DFT results

HSE06 on r2SCAN geometries run on amorphous In-Ga-O with In:Ga = 1:5, Ga atom (bonded to 4 O; 3.98 Å from the defect) at an O vacancy (charge +2; the missing O was bonded to 3 Ga; nearest metals Ga at 2.2 Å, Ga at 2.6 Å, Ga at 2.9 Å, Ga at 3.1 Å and Ga at 3.1 Å) (remark: such values missed their lab check; a learned potential made the glass) finished: C_Q (e²qQ/h) of ⁷¹Ga = -18.1 MHz
LAK on r2SCAN geometries run on amorphous Ga-Zn-O with Ga:Zn = 2:1, Ga atom (bonded to 4 O; 2.68 Å from the defect) at interstitial H (charge +1; as a hydroxyl; nearest metals Ga at 2.4 Å, Zn at 2.5 Å, Zn at 2.6 Å, Ga at 2.7 Å and Ga at 3.0 Å) (remark: such values missed their lab check; a learned potential made the glass; includes a lasting rearrangement of the glass) finished: C_Q (e²qQ/h) of ⁷¹Ga = 19.2 MHz